## InGaNSb in Pmn21, (100) surface, 5.7 Å film
r²SCAN results
VBM depth below vacuum: 5.16 eV

## (110) cubic CoNiCuAl surface in F-43m, 6.0 Å slab
r²SCAN results
net magnetic moment μ: 0.38 μB per atom

## cementite (Fe3C) in Pnma
HSE06 results
formation enthalpy: 0.22 eV per atom
expt.: formation enthalpy 5 kcal/mol, or 0.0542 eV/atom (298 K)

## tetragonal CoPt4Ni in P4/mmm
AM05 results
mean density of states in a window of roughly ±0.2 eV centred on EF: 1.311 states/eV per atom
spin polarisation in the vicinity of the Fermi level: -43.01 %
largest single-site spin moment (m_max): 1.935 μ_B

## tetragonal Np2Pd2In in P4/mbm, Ga_In, 1/6 substitution
r²SCAN results
remark: not the ground state
largest single-site spin moment (m_max): 3.815 μ_B

## cubic Cs2ScAgF6 in Fm-3m
GAM results
remark: doubtful: it includes the strain energy of another functional's geometry
formation enthalpy: -3.00 eV per atom

## Ir3Si, (101) film, about 11 Å thick
optB88-vdW results
theoretical band gap: 0.00 eV

## orthorhombic Hf2TaMoSi2 in Pmc2_1, vanadium at the Ta position, 1/4 substitution
PBEsol results
mean density of states in a window of roughly ±0.4 eV centred on EF: 0.324 states/eV per atom

## monoclinic ordered GaTe0.5Se0.5 in C2/m, isolated sheet, number of layers: 3
rVV10 results
VBM depth below vacuum: 5.12 eV

## triclinic Cu3Mo2O9 in P-1, Cr_Mo (site 2 of 2), 1/4 substitution
HSE06 results
cell length a: 7.271 Å
lattice parameter b: 8.059 Å
length of lattice vector c: 8.236 Å
average nearest-neighbor distance at the 4-coordinate dopant site: 1.630 Å
volumetric strain based on volume per atom: -1.638 %

## monoclinic PbBiO2F in P2_1/m
LDA results
remark: doubtful: it includes the strain energy of another functional's geometry
formation enthalpy: -1.59 eV per atom

## tetragonal YZrGe in I4/mmm
PBEsol results
elastic tensor component C33: 184.8 GPa
elastic tensor component C44: 58.53 GPa
Poisson's ratio (Hill): 0.286

## orthorhombic LaYRh4Si4 in Cmmm, Ga_Si (site 1 of 2), 1/12 substitution
HSE06 results
mean density of states in a window of roughly ±0.4 eV centred on EF: 0.326 states/eV per atom

## RuRhAlSi in F-43m
PBEsol results
K0: 242 GPa

## triclinic ordered Hf0.6Zr0.4S1.2Te0.8 in P1
r²SCAN results
mean density of states in a window of roughly ±0.4 eV centred on EF: 0.197 states/eV per atom

## tetragonal Ti2Nb5Mo in I4/mmm, W_Nb (14-fold site), 1/20 substitution
LDA results
mean density of states in a window of roughly ±0.4 eV centred on EF: 1.449 states/eV per atom